Computed values

We ran r2SCAN+rVV10 on a C atom (in C7H9Ru; bonded to 3 C and Ru) of the adsorbed product of the step O-H* + Ru(EtCp)(dmpd) → O-Ru(EtCp)* + Hdmpd (dmpd = 2,4-dimethylpentadienyl) on α-cristobalite SiO2(101) with 4.9 single silanols per nm² (coverage 0.61 per nm²) (remark: the product may have lower forms) and found that its shortest bond length C-C is 1.43 Å, its longest bond length C-C is 1.49 Å, its bond length C-Ru is 2.08 Å and its height above the adsorbate-free surface's top heavy atom is 2.6 Å.

When a Si atom (bonded to 4 F, and to O of the surface) of intact adsorbed SiF4 on a-InGaZnO<sub>4</sub> functionalized with OH at 6.9 groups/nm² (adsorption density 0.86 nm⁻²) is calculated with r2SCAN+rVV10 (remark: one small patch, and a learned potential made the glass; the surface is metastable, as it has a lower form; a bond of the surface opens), the shortest bond length Si-F is 1.59 Å, the longest bond length Si-F is 1.82 Å, the bond length Si-O (to the surface) is 1.64 Å and the height above the adsorbate-free surface's top heavy atom is 0.4 Å.